Q: What does PBEsol give for VPd$_{5}$Te$_{2}$ (space group I4/mmm)?
A: The volume per atom is 18.1 Å³ per atom.

Q: What does r2SCAN+rVV10 give for BiSc$_{3}$Te$_{6}$ (space group C2/m)?
A: The E$_{f}$ is -1.09 eV per atom.

Q: What does HSE06 give for Mg2BeB2C3 (space group Amm2)?
A: The calculated bandgap is 0.00 eV.

Q: What does HSE06 give for Mo$_{2}$SiO$_{5}$ (space group R32)?
A: The calculated bandgap is 1.86 eV.

Q: What does r2SCAN give for ordered Ba$_{0.4}$Ca$_{0.6}$O (space group R$\bar{3}$m)?
A: The volume per atom is 16.5 Å³ per atom.

Q: What does r2SCAN give for a (001)-oriented surface of Cr$_{2}$FeP$_{3}$ (space group Pnma)?
A: The surface energy σ is 1.65 J m⁻².

Task: estimate the r2SCAN+U result for NiFe$_{3}$O$_{5}$F (space group C2).
Answer: volume per atom 10.3 Å³ per atom

Task: estimate the r2SCAN result for orthorhombic cesium tin bromide.
Answer: bulk modulus B$_{0}$ 21 GPa